First-principles data

Calculations on an In atom (neighbours O at 2.12, 2.15 and 2.17 Å; H at 1.78 Å; nearest metal Ga at 3.34 Å; 1.78 Å from the defect) at an O vacancy holding one H (charge 0; as H on metal; the missing O was bonded to 4 In; nearest metals In at 2.1 Å, In at 2.2 Å, In at 2.6 Å, In at 2.7 Å and Ga at 3.6 Å) in low-density amorphous InGaZnO4 (5.53 g/cm³) with r2SCAN (remark: a learned potential made the glass; this form is never the stable one in HSE06) yield a spin-up minus spin-down s-electron count in the atomic PAW sphere of 0.022 electrons, a spin-up minus spin-down p occupancy of the atom's PAW sphere of 0.061 electrons and an on-site d spin population (PAW sphere) of 0.008 electrons.